Computed values

Q: What does transition-state theory on ωB97M-V//r²SCAN+rVV10 give for the reaction O-H* + Ru(EtCp)2 → O-Ru(EtCp)* + EtCpH (Ru(EtCp)2 = bis(ethylcyclopentadienyl)ruthenium) at a full inhibitor layer of bis(dimethylamino)dimethylsilane (bound by SiMe2(NMe2)2 + H* → SiC4H12N* + C2H7N; 2.1 per nm²), less one molecule per cell, on OH-terminated amorphous SiO2 (4.1 OH nm⁻²) (1.45 nm² supercell, gas pressure 10 Pa) (remark: not checked against measurements; one patch of a glass that a learned potential made; the reference layer relaxed to a lower form; the slab has a lower form; with estimated vibrations)?
A: The common logarithm of k_des in s⁻¹ for the volatile product at 250 °C is 7.3 and the log10 of the probability of reaction per gas-surface collision at 250 °C is -21.0.

Q: What does transition-state theory on optB88-vdW//r²SCAN+rVV10 give for the reaction HfCp2Me2 → Hf(C5H5)2Me* + Me* (HfCp2Me2 = bis(cyclopentadienyl)dimethylhafnium) at a full inhibitor layer of butanethiol (bound by BuSH → C4H9S* + ½ H2; 6.1 per nm²), less one molecule per cell, on pristine Cu(111) (1.48 nm² supercell, gas pressure 10 Pa) (remark: not checked against measurements; from a constrained structure, not a true saddle; the final products' energy is unknown; with estimated vibrations)?
A: The log10 of the net rate per site in s⁻¹ at 150 °C, ignoring competing reactions is -40.8, the log10 of the net rate per site in s⁻¹ at 250 °C, ignoring competing reactions is -33.4 and the log10 of the net rate per site in s⁻¹ at 350 °C, ignoring competing reactions is -28.3.